DFT results

compound, case, theory, calculated electronic gap of the thin slab model with its surface states prior to the reaction step [eV], vacuum-referenced highest occupied level of the unreacted slab [eV], energy of the slab's lowest unoccupied state relative to the vacuum level before reaction [eV], calculated thin-slab band gap with surface states for the activated complex [eV], "calculated gap between the highest occupied and lowest unoccupied levels of the reacted thin slab (surface states included, any gaseous product removed) [eV]", energy of the slab's highest occupied state with respect to vacuum after reaction and desorption of any gaseous byproduct [eV]
α-cristobalite SiO2(101) surface with 4.9 single silanol groups/nm², "reaction B-O-H* + GaMe3 → B-O-GaMe2* + CH4 (next cycle's ligand exchange; following O-H* + BCl3 → O-BCl2* + HCl and then O-BCl2* + H2O → O-BCl(OH)* + HCl and then O-BCl(OH)* + H2O → O-B(OH)2* + HCl; the grafted B is bonded to one O of the surface), periodic cell with a 1.63 nm² cross section", HSE06-D3(BJ)//r²SCAN+rVV10, 7.70, -8.98, -1.28, 6.22, 6.30, -7.41